DFT results

According to HSE06 on r²SCAN geometries, crystalline InAlP2 (P-4m2) with 6.8×10²⁰ cm⁻³ of Si impurities at 6.25% In-site occupancy (non-SOC calculation, ordered alloy host at its undoped r2SCAN lattice constants, periodic neutral impurity array) (remark: this method missed its lab check) has an optical mass for the same number of electrons added to the frozen bands of the undoped host of 0.430 mₑ and an unscreened Drude plasma frequency of the pure host with equivalent rigid-band electron doping of 1.48 eV.

At the r²SCAN on r²SCAN+rVV10 geometries level, 2H-MoTe2 (P63/mmc) with I on 1% of the Te sites (2.6×10²⁰ cm⁻³) (bulk layered crystal, periodic array of neutral dopants, at the undoped r2SCAN+rVV10 lattice, no spin-orbit coupling) (remark: the same calculation in HSE06 missed its lab check) shows an optical mass for the same number of electrons added to the frozen bands of the undoped host of 0.570 mₑ and an unscreened Drude plasma frequency of the pure host with equivalent rigid-band electron doping of 0.793 eV.

At the DFT-r2SCAN level, germanium-doped BAs (F-43m) with a dopant concentration of 5.7×10²⁰ atoms/cm³ (1.56% of the boron replaced) (neutral dopants in a periodic supercell, undoped r2SCAN lattice parameters, without SOC) (remark: the same calculation in HSE06 missed its lab check) shows an optical mass for the same number of electrons added to the frozen bands of the undoped host of 0.330 mₑ and an unscreened Drude plasma frequency of the pure host with equivalent rigid-band electron doping of 1.54 eV.

According to TASK on r²SCAN geometries, Nb-doped cubic SrTiO3 (Pm-3m) with 12.5% of the Ti sites substituted (2.1×10²¹ cm⁻³) (neutral dopants in a periodic supercell, undoped r2SCAN lattice parameters, without SOC) (remark: the same calculation in HSE06 missed its lab check; forms that distort the whole host were lower) has an optical mass for the same number of electrons added to the frozen bands of the undoped host of 0.803 mₑ and an unscreened Drude plasma frequency of the pure host with equivalent rigid-band electron doping of 1.90 eV.